Calculated properties

A (0 1 0)-oriented surface of IrRh2In3 (space group No. 65) (19.7 Å thin film) was studied in HSE06, where its work function equals 4.67 eV.